[HSE06 hybrid DFT] Mn2InCr3Se8(0001) in R-3m, terminated by a half-occupied layer of In over Mn, from the bulk band edges: ionization potential (IP) = 5.67 eV
[r2SCAN meta-GGA] lanthanum fluoride selenide (LaSeF) in P63/mmc, (0001) surface plane, terminated by a half-occupied layer of LaF over Se, from the bulk band edges: ionization potential (IP) = 4.34 eV
[HSE06 hybrid DFT] kilchoanite (tricalcium disilicate), (100) surface plane, terminated by a half-occupied layer of Ca over O, from the bulk band edges: ionization potential (IP) = 7.42 eV
[r²SCAN+rVV10] potassium hexachlorocadmate (K4CdCl6) in R-3c, (10-11) surface plane, terminated by Cl over a half-occupied layer of K and K, from the bulk band edges: ionization potential (IP) = 6.25 eV
[r²SCAN+rVV10] C12H12HoNaO12(110) in C2221, terminated by 2 H (out of H2O) over O (out of H2O) and H, from the bulk band edges (remark: 4f levels left out): ionization potential (IP) = 6.61 eV
[r2SCAN meta-GGA] Rb3NpO4(OH)2·H2O(010) in P21/c, terminated by OH over RbH, from the bulk band edges: ionization potential (IP) = 5.15 eV
[HSE06 hybrid DFT] CrVMo2O6(11-20) in R3, terminated by O over O and O, from the bulk band edges: ionization potential (IP) = 5.17 eV
[HSE06 hybrid DFT] Ba7B4S13 in C2/c, (110) surface, ending in half a plane of Ba2S2 over S, from the bulk band edges: ionization potential (IP) = 6.16 eV
[HSE06 hybrid DFT] Cu2Ga2SeS3(11-1) in C2, terminated by CuGaSeS over Cu, from the bulk band edges: ionization potential (IP) = 5.83 eV
[r2SCAN meta-GGA] magnesium fluoride (MgF2) in Pa-3, (110) surface plane, terminated by F over Mg2F2, from the bulk band edges: ionization potential (IP) = 9.13 eV
[HSE06 hybrid DFT] BaW2TeO9(001) in P21, terminated by Ba over O, from the bulk band edges: ionization potential (IP) = 6.52 eV
[r2SCAN meta-GGA] SrMgO2(101) in Pnma, terminated by Mg over O, from the bulk band edges: ionization potential (IP) = 4.33 eV